DFT results

Crystal; Symmetry; Method; Result
CsPaH2F8; P-3; r2SCAN shifted to the HSE06 gap + SOC; "static refractive index n(0) 1.45; optical permittivity ε_opt 2.11; refractive index at 589 nm 1.46; birefringence in the long-wavelength limit 0.033; Δn at 589 nm 0.034; Abbe number Vd 77"
La3Ir2Ge3; Cmcm; r2SCAN; average volume per atom 23.1 Å³/atom